{"compound": "K6Ir2O9", "space_group": "P21/c", "method": "r²SCAN", "remark": "the crystal is unstable", "energy to give off O2 [eV per molecule]": 1.39}